According to DD-PBE0, Cl-doped amorphous In-Ga-O (one Cl_O, In:Ga = 1:5) (at an O site with original Ga–O bond lengths of 1.85, 1.90 and 1.91 Å) (remark: a learned potential made the glass; not checked against measurements; one site in one model; includes a lasting rearrangement of the glass) has a transition level ε(+1/-1) measured down from the CBM of -0.09 eV.
At the r²SCAN level, interstitial O in amorphous In-Zn oxide (In:Zn = 1:5) (at a site where it rests at charge 0 as a peroxide ion, with O bonded to In at 2.16 Å, In at 2.21 Å, and O bonded to Zn at 1.97 Å, Zn at 2.00 Å) (remark: a learned potential made the glass; not checked against measurements, and a related check on crystals missed; the RPA puts such levels lower in energy; one site in one model; includes a lasting rearrangement of the glass) shows a transition level ε(0/-2) measured down from the CBM of 0.77 eV.
According to HSE06, amorphous indium gallium zinc oxide (In:Ga:Zn = 2:1:3 in atomic ratio) with interstitial oxygen (at a site where it rests at charge 0 as a peroxide ion, with O bonded to Zn at 1.98 Å, Zn at 2.06 Å, Zn at 2.07 Å, and O bonded to Zn at 1.92 Å, In at 2.20 Å) (remark: a learned potential made the glass; not checked against measurements, and a related check on crystals missed; the RPA puts such levels lower in energy; one site in one model) has a transition level ε(0/-2) measured down from the CBM of 0.80 eV.
According to HSE06, one H sitting in an O vacancy of amorphous In-Ge oxide having In:Ge = 5:1 (averaged across sites) (remark: a learned potential made the glass; not checked against measurements; the RPA puts such levels lower in energy; some of its traps are shallow in r2SCAN, and may ionise in a larger cell) has a transition level ε(+1/-1) measured down from the CBM of -0.88 eV and a (+1/-1) charge transition level below the conduction band minimum, after any downhill hop in each charge state of -1.12 eV.
At the HSE06 level, interstitial H in amorphous In-Si oxide (In:Si = 5:1) (mean over sites) (remark: a learned potential made the glass; not checked against measurements; the RPA puts such levels lower in energy; some of its traps are shallow in r2SCAN, and may ionise in a larger cell) shows a transition level ε(+1/-1) measured down from the CBM of -0.73 eV and a (+1/-1) charge transition level below the conduction band minimum, after any downhill hop in each charge state of -0.80 eV.
At the HSE06 (relaxed in HSE06) level, interstitial molecular O$_2$ in amorphous In-Ga-Zn-O with In:Ga:Zn of 5:1:3 (mean over sites beside voids) (remark: a learned potential made the glass; not checked against measurements, and a related check on crystals missed) shows a transition level ε(0/-2) measured down from the CBM of 0.40 eV and a transition level ε(0/-1) measured down from the CBM of 0.61 eV.
According to DD-RSH-CAM, a Ru dopant on a Zr site (Ru$_{Zr}$) in monoclinic ZrO$_2$ (remark: less sure for a partly filled d or f shell) has a transition level ε(-2/-4) measured down from the CBM of 0.40 eV.
At the HISS level, N-doped amorphous Ga-Zn-O (one N_O, Ga:Zn = 2:1) (O site, first coordination shell in the undefected structure: 2 Ga (1.83, 1.84 Å) + 1 Zn (2.02 Å)) (remark: a learned potential made the glass; not checked against measurements, and a related check on crystals missed; a single hole may be bound too weakly; one site in one model) shows a transition level ε(+1/0) measured down from the CBM of 2.45 eV, a transition level ε(0/-1) measured down from the CBM of 1.00 eV, a transition level ε(+1/0) measured from the VBM of 1.67 eV and a transition level ε(0/-1) measured from the VBM of 3.12 eV.
At the DD-PBE0 level, oxygen vacancy (V_O) in amorphous tin zinc oxide with Sn:Zn = 2:1 (averaged across sites) (remark: a learned potential made the glass; not checked against measurements; some of its traps are shallow in r2SCAN, and may ionise in a larger cell) shows a transition level ε(+2/0) measured down from the CBM of -0.09 eV, a (+2/0) charge transition level below the conduction band minimum, after any downhill hop in each charge state of -0.27 eV and a +2/0 transition level below the conduction band, with both charges kept at one site of 0.20 eV.
At the HSE06 (relaxed in HSE06) level, interstitial H in amorphous In-Mg-Zn oxide (In:Mg:Zn = 3:1:2) (mean over sites) (remark: a learned potential made the glass; not checked against measurements; the RPA puts such levels lower in energy; some of its traps are shallow in r2SCAN, and may ionise in a larger cell) shows a transition level ε(+1/-1) measured down from the CBM of -0.69 eV and a (+1/-1) charge transition level below the conduction band minimum, after any downhill hop in each charge state of -0.71 eV.
At the HSE06 (relaxed in HSE06) level, one Cl atom replacing one O atom in amorphous In-Ga-Zn oxide (In:Ga:Zn atomic ratio 2:3:1) (oxygen position formerly bound to two gallium atoms at 1.88 and 2.02 Å, zinc at 2.12 Å and indium at 2.22 Å) (remark: a learned potential made the glass; not checked against measurements; one site in one model; one of its charges may have a lower form; includes a lasting rearrangement of the glass) shows a transition level ε(+1/-1) measured down from the CBM of -0.73 eV.
At the HSE06 (relaxed in HSE06) level, interstitial O in amorphous In-Ga-Zn oxide (In:Ga:Zn = 2:1:2) (at a site where it rests at charge 0 as a peroxide ion, with O bonded to Ga at 2.12 Å, In at 2.23 Å, and O bonded to Ga at 1.94 Å, Zn at 1.97 Å) (remark: a learned potential made the glass; not checked against measurements, and a related check on crystals missed; one site in one model; includes a lasting rearrangement of the glass; the glass itself moved as HSE06 relaxed it) shows a transition level ε(0/-1) measured down from the CBM of 0.58 eV, a transition level ε(-1/-2) measured down from the CBM of 1.40 eV, a transition level ε(0/-1) measured from the VBM of 1.85 eV and a transition level ε(-1/-2) measured from the VBM of 1.02 eV.
According to HSE06, W on Nb's site in ferroelectric LiNbO3 (R3c) (remark: spin-orbit coupling matters here, and is left out; a less sure level; less sure for a partly filled d or f shell; a charge may not be stable; the host's gap is unsure) has a transition level ε(+1/0) measured down from the CBM of 0.79 eV and a transition level ε(0/-1) measured down from the CBM of 0.62 eV.
According to HSE06, interstitial Ta (Ta$_{i}$) in CdI2-type HfS$_2$ (remark: a lower state may be missing; spin-orbit coupling matters here, and is left out; a less sure level; may be too deep; less sure for a partly filled d or f shell; this method missed its lab check) has a transition level ε(+1/0) measured down from the CBM of 0.09 eV.
According to HISS, molecular O$_2$ at an interstitial site in a-Ga-Zn-O (Ga:Zn atomic ratio 1:2) (at the edge of a void, where it stays an S = 1 O$_2$ molecule at net charge 0, one O with no metal neighbor and the other attached to Zn at 2.49 Å) (remark: a learned potential made the glass; not checked against measurements, and a related check on crystals missed; one site in one model) has a transition level ε(0/-2) measured down from the CBM of 1.00 eV, a transition level ε(0/-1) measured down from the CBM of 1.05 eV and a transition level ε(-1/-2) measured down from the CBM of 0.94 eV.
At the r2SCAN+rVV10 level, a vacancy on the W sublattice paired with a neighbouring H adatom in free-standing monolayer 2H-WSe$_2$ (remark: such values missed their lab check) shows a transition level ε(-1/-2) measured down from the CBM of -0.19 eV.